Simulation summary

AsIn5N4 [Imm2]; r²SCAN; lowest optical phonon at the zone centre (negative if imaginary): 58.28 cm⁻¹
AgSn [P4/nmm]; GGA-PBEsol; theoretical band gap: 0.0 eV
Ag2MnPbTe4 [I-42m]; GGA-PBEsol; magnetic moment: 0.4 μB per atom
YInF4 [C2/c]; r²SCAN (remark: without LO-TO splitting); highest zone-center phonon: 528 cm⁻¹
InNbO4 [P2_1/c]; PBEsol0; theoretical band gap: 4.2 eV
Ba2CuO3 [Immm], biaxial ε∥ = +0.75%, (001) plane; GGA-PBEsol; density of states within about 0.2 eV of the Fermi level: 0.115 states/eV per atom; energy relative to the unstrained cell: 0.886 meV/atom; mean in-plane stress, positive in tension: 1.124 GPa
RbClF2 [R-3m]; r²SCAN; density: 2.551 g/cm³; mean distance to the nearest neighbour: 2.110 Å; lattice constant a: 4.649 Å; lattice constant c: 16.58 Å; mean distance from the Rb site to its 6 nearest neighbours: 2.829 Å
Cu2GaZr [Fm-3m]; r²SCAN; formation energy: -0.3 eV per atom
Al3As2InN2 [P3m1], at p = 20 GPa; PET-MAD-S 1.6 (machine-learned potential); lowest optical phonon at the zone centre (negative if imaginary): 36.26 cm⁻¹
Na2O3Zr [C2/c], using the Na2TiO3 cell parameters; GGA-PBEsol; static dielectric constant: 7
Nb2Sn [Cmmm]; HISS+SOC; volume: 19 Å³ per atom
FeIrLaSi2 [I-4m2]; r²SCAN; formation energy: -0.8 eV per atom